Calculated properties

| compound | symmetry | system | method | remark | ⁶⁷Zn Fermi contact parameter a [MHz] | axial component (A∥ − A_iso)/2 of the ⁶⁷Zn hyperfine tensor [MHz] |
|---|---|---|---|---|---|---|
| wurtzite zinc oxide | P63mc | oxygen–zinc divacancy, charge +2, spin 1, about Cs symmetry, nucleus: Zn with 4 O at 1.94 to 2.01 Å, 2.01 Å from the atom with the most spin, mean of 2 alike, the lower in isotropic coupling's size of 2 such | PBEsol on HSE06 geometries | the isotropic part lacks core polarization | -7.89 | -0.99 |
| monoclinic IGZO | P2/m | Mg dopant on a Zn site neighboring a native O interstitial, Ga and Zn ordered in rows, charge +1, spin 1/2, about Cs symmetry, nucleus: Zn with 4 O at 1.98 to 2.00 Å, 3.08 Å from the atom with the most spin, mean of 2 alike | DD-PBE0 on HSE06 geometries | the isotropic part lacks core polarization | -0.56 | 0.10 |